## C2SiW (R3m), (11-20) slab, t_film = 6.2 Å
PET-OMAD-S (machine-learned potential) results
surface energy: 2.3 J/m^2

## GaP6Sb (R3m), (11-20) slab, t_film = 7.3 Å
DFT-PBEsol results
surface energy: 0.5 J/m^2

## L21 MgNi2Sn, (110) slab, t_film = 12.9 Å
DFT-PBE results
remark: doubtful: it includes the strain energy of another functional's geometry
surface energy: 0.9 J/m^2

## In2O3 (P3121), (0001) slab, t_film = 7.4 Å
AM05 results
surface energy: 1.3 J/m^2

## ordered Sn0.5Ge0.5O2 (Cmmm), (010) slab, t_film = 6.6 Å
PBE+D3 results
surface energy: 1.0 J/m^2

## Ca2F6Sr (P-3m1), (10-10) slab, t_film = 6.8 Å
DFT-PBEsol results
surface energy: 0.7 J/m^2

## Fe2S3 (R-3c), (0001) slab, t_film = 4.7 Å
SevenNet-0 (machine-learned potential) results
surface energy: 0.7 J/m^2

## V2W3 (C2/m), (110) slab, t_film = 12.3 Å
DFT-PBEsol results
surface energy: 3.6 J/m^2

## GaMo4S8 (F-43m), (001) slab, t_film = 9.7 Å
SevenNet-0 (machine-learned potential) results
surface energy: 0.3 J/m^2

## O4TaW (Cmmm), (100) slab, t_film = 10.5 Å
DFT-PBEsol results
surface energy: 1.6 J/m^2

## Mo4Ti3 (C2/m), (110) slab, t_film = 8.5 Å
DFT-PBE results
surface energy: 2.6 J/m^2

## InI (Cmcm), (100) surface, 7.1 Å film
DFT-PBEsol results
surface energy: 0.2 J/m^2

## AuPd2 (Cmcm), (001) slab, t_film = 4.0 Å
EAM (force field) results
surface energy: 1.4 J/m^2

## Pt2Mo-type Ni2V (Immm), (110) slab, t_film = 4.1 Å
DFT (LDA) results
remark: doubtful: it includes the strain energy of another functional's geometry
surface energy: 2.8 J/m^2

## HfMoN2 (P-6m2), (11-20) slab, t_film = 7.2 Å
AM05 results
remark: doubtful: it includes the strain energy of another functional's geometry
surface energy: 1.4 J/m^2

## AsNiRh (P4/nmm), (001) slab, t_film = 12.2 Å
DFT-PBEsol results
surface energy: 1.7 J/m^2